DFT results

CdMgGe2O4 [Pm] was studied in GGA-PBE, where its lowest q = 0 optical phonon frequency ν_opt (minus sign if imaginary) equals 43.09 1/cm, its orientationally averaged electronic relative permittivity ε_r,∞ equals 4.181 and its long-wavelength index of refraction (isotropic average) equals 2.045. B4N3P [P-6m2] was studied in PET-OMat-S+D3(BJ) (machine-learned potential), where its lowest q = 0 optical phonon frequency ν_opt (minus sign if imaginary) equals -476.0 1/cm. A 2D sheet of MoSSe was studied in PET-OMAD-S (machine-learned potential), where its lowest q = 0 optical phonon frequency ν_opt (minus sign if imaginary) equals 200.1 1/cm. MoWP3Sb [Cm] was studied in PET-MAD-S 1.6 (machine-learned potential), where its lowest q = 0 optical phonon frequency ν_opt (minus sign if imaginary) equals 133.0 1/cm.